Crystal & Case & Functional & Remark & ¹¹⁵In isotropic hyperfine coupling constant [MHz] & Principal hyperfine parameter A$_{ii}$ of ¹¹⁵In (smallest in magnitude) [MHz] & Intermediate-magnitude principal value of the ¹¹⁵In hyperfine tensor [MHz] & ¹¹⁵In A-tensor principal value (largest by absolute value) [MHz] \\
\hline
amorphous InGaZnO4 of low density (4.75 g/cm³) & In atom (neighbours O at 2.08, 2.09 and 2.16 Å; nearest metal Ga at 3.32 Å; 2.11 Å from the defect) with the most spin in its sphere at an O vacancy (charge +1; the missing O was bonded to 2 In and 1 Zn; nearest metals In at 2.1 Å, Zn at 2.5 Å, In at 2.5 Å, Ga at 3.1 Å and Ga at 3.6 Å) & HSE06 on r2SCAN geometries & not checked against measurements; a learned potential made the glass; this method's Ga and In couplings were 30 to 70% too small in two measured radicals; the isotropic part lacks core polarization; this form is never the stable one in HSE06 & 5412 & 5313 & 5317 & 5606 \\